Crystal	Case	Method	Remark	Result
(101) surface of tetragonal (P42/nmc) HfO2	indexed on the primitive cell, with water at a chemical potential of -1.5 eV from a free molecule's energy at 0 K, lowest termination found	r²SCAN+rVV10	this method missed its lab check	surface energy 1.42 J/m²
(210) surface of antipolar orthorhombic (Pbca) Hf0.5Zr0.5O2	long axis a, with water at a chemical potential of -1.5 eV from a free molecule's energy at 0 K, lowest termination found	r²SCAN+rVV10	not checked against measurements	surface energy 1.97 J/m²; water coverage 0 H2O per nm²